rev-vdW-DF2 run on dissociation of adsorbed Al(N(CH3)3) into adsorbed Al and adsorbed N(CH3)3 on the Al-terminated Ni2Al3(10-11) surface finished: transition-state Al–N bond length for the bond being broken = 3.43 Å, transition-state imaginary-mode wavenumber with immobile slab atoms, sign dropped = 47 cm⁻¹, net atomic Bader charges summed over the adsorbate in the transition state = -0.05 e, E_ZPE(TS) − E_ZPE(IS) = -0.07 eV
HISS run on interstitial H in amorphous In-Ti oxide (In:Ti = 5:1), 155-atom sample no. 3 (remark: a learned potential made the glass; not checked against measurements) finished: (+1/-1) CTL below the CBM (minimum-energy site for each charge, hydridic H only at -1) = -0.60 eV, depth of the thermodynamic transition level ε(+1/-1) below the CBM, using the most stable site for each charge = -0.24 eV